Computed values

According to rev-vdW-DF2, CH3C(CH)NCCH2 on Si-terminated CoSi2(111) (remark: this method missed its lab check) has a formation energy relative to CH4(g), NH3(g) and H2(g) of 5.28 eV.